Simulation summary

Q: What does HSE06 + transition-state theory with a kT/h prefactor give for a Ge dangling bond (backed by two Si and one Ge) near the interface of SiO2 on relaxed Si0.25Ge0.75(001) (0.9 Å into the Si0.25Ge0.75 from interface 1, total charge -1, reaction: Ge-H + H in a bond of the channel → bare Ge + H2) (remark: one path at one site in one model; the bonds that change differ from those named; this method missed its lab check)?
A: The common logarithm of the forward rate coefficient in s⁻¹, with zero-point correction, at 125 °C is 7.9, the common logarithm of the forward rate coefficient in s⁻¹, with zero-point correction, at 400 °C is 10.2, the log10 of the ZPE-corrected reverse rate constant in s⁻¹ at 125 °C is 1.9 and the log10 of the ZPE-corrected reverse rate constant in s⁻¹ at 400 °C is 6.6.

Q: What does HISS + transition-state theory with a kT/h prefactor give for an O vacancy near the interface of SiO2 on Si-strained Si0.75Ge0.25(001) (0.9 Å into the Si0.75Ge0.25 from interface 1, total charge 0, reaction: Si-Si + HCl → Si-Cl + H-Si) (remark: one path at one site in one model; more than one step, with one saddle converged; not checked against measurements)?
A: The common logarithm of the forward rate coefficient in s⁻¹, with zero-point correction, at 125 °C is 4.7, the common logarithm of the forward rate coefficient in s⁻¹, with zero-point correction, at 400 °C is 8.3, the log10 of the ZPE-corrected reverse rate constant in s⁻¹ at 125 °C is -11.1 and the log10 of the ZPE-corrected reverse rate constant in s⁻¹ at 400 °C is -1.0.

Q: What does r2SCAN + transition-state theory with a kT/h prefactor give for a normal Si–O bond near the interface of SiO2 on Si0.5Ge0.5(001) with its lattice strained to that of Si (0.6 Å into the Si0.5Ge0.5 from interface 1, total charge 0, reaction: Si-O + NH3 → Si-NH2 + H-O) (remark: one path at one site in one model; the bonds that change differ from those named; more than one step, with one saddle converged; not checked against measurements)?
A: The common logarithm of the forward rate coefficient in s⁻¹, with zero-point correction, at 125 °C is -7.3 and the common logarithm of the forward rate coefficient in s⁻¹, with zero-point correction, at 400 °C is 1.2.

Task: estimate the HSE06 + transition-state theory with a kT/h prefactor result for near-interface O vacancy in Al2SiO5/GaN(0001) (5.0 Å into the amorphous Al2SiO5 from interface 1, the Ga face, (0001), of GaN against Al2SiO5, total charge 0, reaction: the O vacancy + H2 → 2 H on its cations) (remark: one path at one site in one model; may include a change elsewhere in the stack; not checked against measurements).
Answer: common logarithm of the forward rate coefficient in s⁻¹, with zero-point correction, at 125 °C -10.0, common logarithm of the forward rate coefficient in s⁻¹, with zero-point correction, at 400 °C -0.4, log10 of the ZPE-corrected reverse rate constant in s⁻¹ at 125 °C -16.8 and log10 of the ZPE-corrected reverse rate constant in s⁻¹ at 400 °C -4.4

Task: estimate the HISS + transition-state theory with a kT/h prefactor result for a carbon dangling bond with three silicon back bonds near the interface between SiO2 and the polar surfaces of 4H-SiC (0.8 Å into the 4H-SiC from interface 2, the C face, (000-1), of 4H-SiC against SiO2, total charge 0, reaction: C• + H2S → C-SH + H) (remark: one path at one site in one model; the bonds that change differ from those named; not checked against measurements).
Answer: common logarithm of the forward rate coefficient in s⁻¹, with zero-point correction, at 125 °C -14.0 and common logarithm of the forward rate coefficient in s⁻¹, with zero-point correction, at 400 °C -2.8

Task: estimate the r2SCAN+rVV10 + transition-state theory with a kT/h prefactor result for near-interface regular Si–O bond, a-La2O3 on a-SiO2 (2.7 Å into the amorphous SiO2 from interface 1, total charge 0, reaction: Si-O + NH3 → Si-NH2 + H-O) (remark: one path at one site in one model; not checked against measurements).
Answer: common logarithm of the forward rate coefficient in s⁻¹, with zero-point correction, at 125 °C -18.9, common logarithm of the forward rate coefficient in s⁻¹, with zero-point correction, at 400 °C -5.7, log10 of the ZPE-corrected reverse rate constant in s⁻¹ at 125 °C -18.1 and log10 of the ZPE-corrected reverse rate constant in s⁻¹ at 400 °C -5.2

Task: estimate the r2SCAN + transition-state theory with a kT/h prefactor result for an O vacancy near the GeO2/Ge(001) interface (model 2) (1.5 Å into the Ge from interface 1, total charge +1, reaction: Ge-H-Ge → Ge-Ge + H on a nearby anion) (remark: one path at one site in one model; not checked against measurements).
Answer: common logarithm of the forward rate coefficient in s⁻¹, with zero-point correction, at 125 °C 3.1 and common logarithm of the forward rate coefficient in s⁻¹, with zero-point correction, at 400 °C 7.4

Q: What does RPBE + transition-state theory with a kT/h prefactor give for a regular silicon–oxygen bond near the interface of monoclinic HfO2(001) on amorphous SiO2 (0.6 Å into the amorphous SiO2 from interface 1, total charge 0, reaction: Si-O + HF → Si-F + H-O) (remark: one path at one site in one model; the bonds that change differ from those named; an end point may not be fully relaxed; not checked against measurements)?
A: The common logarithm of the forward rate coefficient in s⁻¹, with zero-point correction, at 125 °C is -9.7 and the common logarithm of the forward rate coefficient in s⁻¹, with zero-point correction, at 400 °C is -0.2.